Within r2SCAN meta-GGA, NbFeB in Pnma is found to have an E_form of -0.5 eV/atom.
Within r2SCAN meta-GGA, Mg2Pd2Pt4B in I4/mmm, No. 139 is found to have an E_form of -0.7 eV/atom.
Zr9Ni11 in I4/m, No. 87 was studied in r2SCAN meta-GGA, where its E_form equals -0.4 eV/atom.
Ca7Bi3N2 in Cmmm, No. 65 was studied in r2SCAN+rVV10, where its E_form equals -1.1 eV/atom.
Within r2SCAN meta-GGA, K2PuW3O12 in R-3m, No. 166 is found to have an E_form of -2.5 eV/atom.
Within r2SCAN+rVV10, Cs6I3Br2F in C2/m is found to have an E_form of -2.0 eV/atom.
Within r2SCAN meta-GGA, Rb2LaGdO4 in P-3m1, No. 164 is found to have an E_form of -2.8 eV/atom.
Sc6Mn2Zn in Immm, No. 71 was studied in r2SCAN meta-GGA, where its E_form equals -0.1 eV/atom.
AuRh2Se4 in Fd-3m, No. 227 was studied in r2SCAN meta-GGA, where its E_form equals -0.4 eV/atom.
KNb13O33 in C2/m, No. 12 was studied in r2SCAN meta-GGA, where its E_form equals -2.9 eV/atom.
Within r2SCAN meta-GGA, TiCrB2 in Amm2, No. 38 is found to have an E_form of -0.7 eV/atom.
SmH2Br in R-3m, No. 166 was studied in r2SCAN+rVV10, where its E_form equals -1.3 eV/atom.
WFeNiIr in I-4m2, No. 119 was studied in r2SCAN meta-GGA, where its E_form equals -0.1 eV/atom.
Na2BaNpF8 in I-4m2 was studied in r2SCAN+U, where its E_form equals -3.7 eV/atom.
Within r2SCAN meta-GGA, FeNi4Zn in C2/m is found to have an E_form of -0.1 eV/atom.
LaIrBr in P-3m1, No. 164 was studied in r2SCAN+rVV10, where its E_form equals -1.5 eV/atom.